Q: What does transition-state theory on RPBE//r²SCAN+rVV10 give for the etch step (*Si)3SiBr + H2O(g) → (*Si)2SiBr(OH) + *SiH (H2O breaking the Si-Si back bond) on slab of Si(111) whose top-layer atoms are each capped with one Br (simulation box with 1.15 nm² in-plane area) (remark: r2SCAN+rVV10 missed its lab check on barriers; a higher saddle may lie on the way)?
A: The log₁₀[r(1 Torr, 25 °C)/s⁻¹] for reaction from the gas phase (r per free site) is -52.3, the log₁₀[r(1 Torr, 250 °C)/s⁻¹] for reaction from the gas phase (r per free site) is -29.1 and the log₁₀[r(1 Torr, 600 °C)/s⁻¹] for reaction from the gas phase (r per free site) is -16.6.

Q: What does transition-state theory on RPBE//r²SCAN+rVV10 give for the etch step (*O)2SiF2 + H2O(g) → (*O)SiF2(OH) + *OH (H2O breaking the Si-O back bond; once the site has reacted with 1 HF) on amorphous SiO₂ terminated with free OH groups at 1.4 per nm² (Si site with initial bond lengths Si-F 1.58, 1.58 Å and Si-O 1.59, 1.60 Å, breaking the 1.60 Å bond, 1.45 nm² cell) (remark: r2SCAN+rVV10 missed its lab check on barriers; one patch of a glass that a learned potential made; one site of one small amorphous model; the surface is metastable, as it has a lower form)?
A: The log₁₀[r(1 Torr, 25 °C)/s⁻¹] for reaction from the gas phase (r per free site) is -16.2, the log₁₀[r(1 Torr, 250 °C)/s⁻¹] for reaction from the gas phase (r per free site) is -8.4 and the log₁₀[r(1 Torr, 600 °C)/s⁻¹] for reaction from the gas phase (r per free site) is -4.1.

Q: What does transition-state theory on HSE06-D3(BJ)//r²SCAN+rVV10 with a ωB97M-V cluster correction give for the etch step (*Ge)2(*GeH)GeH + HF(g) → (*Ge)2(*GeH)GeF + H2(g) (HF replacing H) on H-terminated Ge(100)-(2×1) (one H per dimer atom) (simulation box with 1.28 nm² in-plane area) (remark: r2SCAN+rVV10 missed its lab check on barriers)?
A: The log₁₀[r(1 Torr, 25 °C)/s⁻¹] for reaction from the gas phase (r per free site) is -19.8, the log₁₀[r(1 Torr, 250 °C)/s⁻¹] for reaction from the gas phase (r per free site) is -9.7, the log₁₀[r(1 Torr, 600 °C)/s⁻¹] for reaction from the gas phase (r per free site) is -4.2, the log10 of the rate constant in s⁻¹ for reaction from the adsorbed state at 25 °C is -13.5 and the log10 of the rate constant in s⁻¹ for reaction from the adsorbed state at 250 °C is -2.4.

Task: estimate the transition-state theory on HSE06-D3(BJ)//r²SCAN+rVV10 with a ωB97M-V cluster correction result for the etch step (*Ge)(*Si)SiCl2 + HCl(g) → (*Si)SiCl3 + *GeH (HCl breaking the Si-Ge back bond; once the site has reacted with 1 Cl2) on Si0.5Ge0.5(100)-(2×1), with one Cl on each dimer atom (1.22 nm² cell) (remark: r2SCAN+rVV10 missed its lab check on barriers; a lower path may exist; includes the strain of a crowded layer; one random arrangement of the alloy).
Answer: log10 of the rate of passing over the activation barrier in s⁻¹ per available site, gas reactant at 1 Torr, 25 °C -30.0, log10 of the rate of passing over the activation barrier in s⁻¹ per available site, gas reactant at 1 Torr, 250 °C -16.2, log10 of the rate of passing over the activation barrier in s⁻¹ per available site, gas reactant at 1 Torr, 600 °C -8.7, log10 of the rate constant (s⁻¹) from the adsorbed state at 25 °C -23.6 and log10 of the rate constant (s⁻¹) from the adsorbed state at 250 °C -8.8

Task: estimate the transition-state theory on r²SCAN+rVV10 result for the reaction N-AlMe2* + NH2 → N-AlMe(CH2)* + NH3 (hydrogen abstraction by a radical; following N-H* + AlMe3 → N-AlMe2* + CH4; the grafted Al is bonded to one N and one NH2 of the surface) on (101̄0) face of AlN with all outermost Al singly NH₂-terminated and all outermost N singly H-terminated (simulation box cross-sectional area: 0.93 nm2) (remark: not checked against measurements).
Answer: log10 of the pseudo-first-order rate constant (s⁻¹) for reaction of a free site with the gas at 1 Torr and 100 °C 4.1, log10 of the pseudo-first-order rate constant (s⁻¹) for reaction of a free site with the gas at 1 Torr and 200 °C 3.9, log10 of the pseudo-first-order rate constant (s⁻¹) for reaction of a free site with the gas at 1 Torr and 300 °C 3.8, log10 of the pseudo-first-order rate constant (s⁻¹) for reaction of a free site with the gas at 1 Torr and 400 °C 3.8, log10 of the rate constant (s⁻¹) for reaction from the adsorbed state at 100 °C 10.4 and log10 of the rate constant (s⁻¹) for reaction from the adsorbed state at 200 °C 10.5

Q: What does transition-state theory on RPBE//r²SCAN+rVV10 give for the etch step (*N)2(*NH)SiF + HF(g) → (*N)(*NH)SiF2 + *NH (HF breaking the Si-N back bond (to *N)) on β-Si₃N₄(0001) with 6.0 × 10¹⁴ OH/cm² and 6.0 × 10¹⁴ NH/cm² (simulation box with 1.50 nm² in-plane area) (remark: r2SCAN+rVV10 missed its lab check on barriers; the saddle may be that of another motion; the surface is metastable, as it has a lower form)?
A: The log₁₀[r(1 Torr, 25 °C)/s⁻¹] for reaction from the gas phase (r per free site) is -18.7, the log₁₀[r(1 Torr, 250 °C)/s⁻¹] for reaction from the gas phase (r per free site) is -9.9, the log₁₀[r(1 Torr, 600 °C)/s⁻¹] for reaction from the gas phase (r per free site) is -5.2 and the log10 of the rate constant in s⁻¹ for reaction from the adsorbed state at 25 °C is -11.7.

Task: estimate the transition-state theory on HSE06-D3(BJ)//r²SCAN+rVV10 result for the reaction SiH2Cl2(g) → SiH2Cl* + Cl* (dissociative adsorption; SiH2Cl goes to the Ge atom and Cl to the Si atom) at the two atoms of one dimer (bare Si and bare Ge) on Si₀.₇₅Ge₀.₂₅(001) 2×1 surface with spectator H adatoms away from the reaction site, its in-plane lattice fixed to that of Si (−1.0% strain) (slab model with a 2.36 nm² lateral cell) (remark: r2SCAN+rVV10 missed its lab check on barriers; a barrierless path may exist; one random arrangement of the alloy).
Answer: log10 of the gas-surface reaction rate in s⁻¹ per free site at a reactant gas pressure of 1 Torr and 400 °C 3.5, log10 of the gas-surface reaction rate in s⁻¹ per free site at a reactant gas pressure of 1 Torr and 600 °C 3.0, log10 of the gas-surface reaction rate in s⁻¹ per free site at a reactant gas pressure of 1 Torr and 800 °C 2.7, log10 of the gas-surface reaction rate in s⁻¹ per free site at a reactant gas pressure of 1 Torr and 1000 °C 2.6, log10 of the rate constant in s⁻¹ from the adsorbed state at 400 °C 10.7 and log10 of the rate constant in s⁻¹ from the adsorbed state at 600 °C 10.9

Q: What does transition-state theory on HSE06-D3(BJ)//r²SCAN+rVV10 give for the reaction SiCl2(g) + H* → SiHCl2* (insertion in a surface bond) at a surface Si atom at a step's edge on step-and-terrace 4H-SiC(0001̄) surface, H-covered, with a step height of one bilayer (slab model with a 2.62 nm² lateral cell) (remark: not checked against measurements)?
A: The log10 of the gas-surface reaction rate in s⁻¹ per free site at a reactant gas pressure of 1 Torr and 1100 °C is 1.4, the log10 of the gas-surface reaction rate in s⁻¹ per free site at a reactant gas pressure of 1 Torr and 1350 °C is 1.5, the log10 of the gas-surface reaction rate in s⁻¹ per free site at a reactant gas pressure of 1 Torr and 1600 °C is 1.7, the log10 of the rate constant in s⁻¹ from the adsorbed state at 1100 °C is 8.9, the log10 of the rate constant in s⁻¹ from the adsorbed state at 1350 °C is 9.4 and the log10 of the rate constant in s⁻¹ from the adsorbed state at 1600 °C is 9.8.